According to HSE06+D3(BJ), TiSnPtS6 (P3m1) has a calculated minimum vertical band gap of 0.962 eV.
According to MACE-MPA-0 (machine-learned potential), aluminum diboride (P6/mmm) (uniaxially strained by +2.4% along [112̄0], zero transverse strain) has a strain energy per atom of 5.916 meV per atom and a σ_uniaxial (tensile > 0) of 9.021 GPa.
According to TM, MgPb2SnS4 (P2/m) has a formation energy from the elements of -0.76 eV atom⁻¹.
At the HSE12s level, TiTaGe (I4/mmm) shows a calculated band-gap energy of 0.00 eV.
At the HSE06 hybrid DFT level, HgMgSeTe (Pmm2) shows a calculated band-gap energy of 1.20 eV.
According to DFT-LDA, CdCuLa₂ (Amm2) has a cell volume per atom of 25.1 A^3/atom.
According to evGW0@r²SCAN, Na2CuPS4 (I-42m) has a calculated minimum vertical band gap of 2.970 eV.
According to MACE-MPA-0 (machine-learned potential), Pt₃V (Pm3̄m) (remark: without LO-TO splitting) has a highest optical phonon frequency at Γ of 177 cm-1.
According to rev-vdW-DF2, C₄Si₂TaW (P3m1) has a cell volume per atom of 11.9 A^3/atom.
At the HSE06 hybrid DFT level, Al₄SrY (I4̄m2) shows a D(E) averaged from about 0.2 eV below to about 0.2 eV above E_F of 0.536 states/eV per atom, an elastic constant C11 of 57.59 GPa, an elastic constant C12 of 67.82 GPa, an elastic constant C13 of 35.91 GPa, an elastic constant C33 of 130.1 GPa and an elastic constant C44 of 38.01 GPa.
At the HISS level, MgS₂Zn (I4̄2d) (+2% uniaxial strain parallel to [110]) shows a lowest ω_opt(Γ) (< 0 if imaginary) of 109.4 cm-1.
At the BLYP level, BiNSr₂Zn (P2₁/m) (remark: doubtful: it includes the strain energy of another functional's geometry) shows a formation energy from the elements of -0.72 eV atom⁻¹.
According to r2SCAN meta-GGA, Ba₂Mg₂P₄Sr (C2/m) has a hole eff. mass (directional harmonic avg.) of 0.444 m_e.
According to PET-OMat-S (machine-learned potential), AuCu₄Hf (F4̄3m) (at 2 gigapascals) has a lowest ω_opt(Γ) (< 0 if imaginary) of 102.5 cm-1.
At the PET-MAD-S 1.6 (machine-learned potential) level, SrCa3Li2 (P4mm) shows a cell volume per atom of 37.4 A^3/atom.
According to HSE06 hybrid DFT, In₂N₄ScY (I4/mmm) has a calculated minimum vertical band gap of 1.237 eV.
According to optB88-vdW, Mn3CuN (P-4m2) (on the lattice of Mn3GaN) has a total magnetic moment per atom of 0.00 μB per atom.
At the r2SCAN meta-GGA level, h-magnesia (+0.75% (112̄0) biaxial strain) shows a strain energy per atom of 0.696 meV per atom and an average of the two in-plane principal stresses (tension taken as positive) of 1.531 GPa.
At the r2SCAN meta-GGA level, AlInS₂ (C2/c) shows a lowest ω_opt(Γ) (< 0 if imaginary) of 33.51 cm-1.
According to DFT (PBEsol), Ag₂AsBa₂P (P6̄m2) has a Voigt–Reuss–Hill shear modulus of 34.26 GPa, a Hill Young's modulus E_H of 85.26 GPa, an elastic constant C11 of 121.2 GPa, an elastic constant C12 of 39.13 GPa, an elastic constant C13 of 31.29 GPa and an elastic constant C33 of 72.58 GPa.
According to DFT (PBEsol), AsLaTe (P4/nmm) has a volumetric mass density of 6.942 g/cm³, a mean nearest-neighbour distance of 3.102 angstrom, a cell length a of 4.201 angstrom, a c of 9.253 angstrom and a ⟨d⟩ from the La site to its 9 NNs of 3.196 angstrom.
According to HSE06+D3(BJ), iodine bromide (P2₁/c) (remark: doubtful: it relaxed to a cell whose proportions differ from the given one's by over 8%) has a calculated minimum vertical band gap of 2.719 eV.
At the r2SCAN meta-GGA level, Ba₃OS₄Ti (R3m) (remark: without LO-TO splitting) shows a highest optical phonon frequency at Γ of 777 cm-1.
According to rigid-ion Morse (force field), Sc2ZnO4 (R3m) (at 4 GPa) has a cell volume per atom of 12.1 A^3/atom.